{"compound": "Pt (111), bare", "system": "reaction Hf(NMe2)4 → Hf(NMe2)3* + NMe2* (Hf(NMe2)4 = tetrakis(dimethylamido)hafnium) at a full inhibitor layer of butylphosphonic acid (bound by BuPO3H2 → PC4H10O3* + ½ H2; 4.8 per nm²), supercell area of 1.67 nm²", "method": "rev-vdW-DF2//r2SCAN+rVV10", "remark": "not checked against measurements; a surface atom is drawn up, over an unknown barrier; from a constrained structure, not a true saddle; the inhibitors move aside, over an unknown barrier", "apparent activation energy relative to the separated reactants [eV]": 2.64, "surface reaction barrier starting from the adsorbed state [eV]": 3.66, "transition-state destabilization by the inhibitor (positive if raised), inhibited minus uninhibited surface at their respective best sites [eV]": 5.20}
{"compound": "Mo (110), bare", "system": "Si(NCO)4 adsorbed on a full inhibitor layer of (dimethylamino)trimethylsilane (bound by SiMe3(NMe2) → SiC5H14N* + ½ H2; 2.0 per nm²), supercell area of 1.54 nm²", "method": "optB88-vdW//r2SCAN+rVV10", "remark": "not checked against measurements; it binds more strongly between the inhibitors", "molecular adsorption energy (negative if bound) [eV]": -0.75}
{"compound": "OH-terminated wz-CoO(0001), 5.7 bridge-bonded OH per nm², a model for cobalt's native oxide", "system": "reaction OH* + EtOH → OEt* + H2O (EtOH = ethanol), 1.40 nm² slab cell, gas phase at 10 Pa", "method": "transition-state theory on optB88-vdW//r2SCAN+rVV10", "remark": "r2SCAN+rVV10 missed its lab check on sticking probabilities; an upper limit; no saddle was found; this method nearly closes the oxide's gap", "log10 of the reactive sticking coefficient at 250 °C": 0.0}
{"compound": "amorphous HfO2 with 6.7 OH per nm²", "system": "reaction O-H* + Si3H8 → O-SiH(SiH3)2* + H2, 1.19 nm² cell, gas at 10 Pa", "method": "transition-state theory on optB88-vdW//r2SCAN+rVV10", "remark": "not checked against measurements; one patch of a glass that a learned potential made", "common logarithm of k_des in s⁻¹ for the volatile product at 250 °C": 13.0}
{"compound": "amorphous SiO2 with 4.1 Si-CH3 per nm²", "system": "reaction Ru(PhEt)(Et-chd) → Ru(PhEt)* + Et-chd (Ru(PhEt)(Et-chd) = (1-ethyl-1,4-cyclohexadiene)(ethylbenzene)ruthenium), 1.45 nm² cell, gas at 10 Pa", "method": "transition-state theory on optB88-vdW//r2SCAN+rVV10", "remark": "r2SCAN+rVV10 missed its lab check on sticking probabilities; a lower path may exist; an upper limit; from a constrained structure, not a true saddle; may include the release of crowding strain; one patch of a glass that a learned potential made; the slab may have a lower form; with estimated vibrations", "log10 of the net rate per site in s⁻¹ at 150 °C, ignoring competing reactions": -26.9, "log10 of the net rate per site in s⁻¹ at 250 °C, ignoring competing reactions": -22.5, "log10 of the net rate per site in s⁻¹ at 350 °C, ignoring competing reactions": -19.5, "log10 of the net rate per site in s⁻¹ at 450 °C, ignoring competing reactions": -17.3}
{"compound": "bare Ru(0001)", "system": "reaction [C3H4F3S]* + Ru(tmm)(CO)3 → [C3H4F3S]Ru(tmm)(CO)2* + CO (Ru(tmm)(CO)3 = tricarbonyl(trimethylenemethane)ruthenium) at a full inhibitor layer of CF3C2H4SH (bound by CF3C2H4SH → C3H4SF3* + ½ H2; 5.7 per nm²), 1.57 nm² cell, gas at 10 Pa", "method": "transition-state theory on r2SCAN+rVV10", "remark": "not checked against measurements; from a constrained structure, not a true saddle; its electronic state is in doubt; with estimated vibrations", "log10[k(250 °C)/s⁻¹] for the adsorbed precursor state reacting": -77.0}
{"compound": "bare W-terminated WC(0001)", "system": "bis(cyclopentadienyl)ruthenium adsorbed, supercell area of 0.88 nm²", "method": "r2SCAN+rVV10", "remark": "a lower, reacted state exists; the adsorbed molecule has a nearly broken bond", "closest C···W contact, C of the molecule to W of the surface [Å]": 2.24, "closest H···W contact, H of the molecule to W of the surface [Å]": 1.94, "closest Ru···W contact, Ru of the molecule to W of the surface [Å]": 2.90, "relative lengthening of the molecule's most elongated Ru-C bond upon adsorption [%]": 25, "total Bader charge of the adsorbed molecule [e]": -1.42}
{"compound": "OH-terminated a-MoO3 (4.1 OH/nm²) as a model for molybdenum native oxide", "system": "HfCl4 adsorbed on a full inhibitor layer of bis(dimethylamino)dimethylsilane (bound by SiMe2(NMe2)2 + H* → SiC4H12N* + C2H7N; 2.0 per nm²), supercell area of 1.46 nm²", "method": "optB88-vdW//r2SCAN+rVV10", "remark": "not checked against measurements; one patch of a glass that a learned potential made", "molecular adsorption energy (negative if bound) [eV]": -1.20}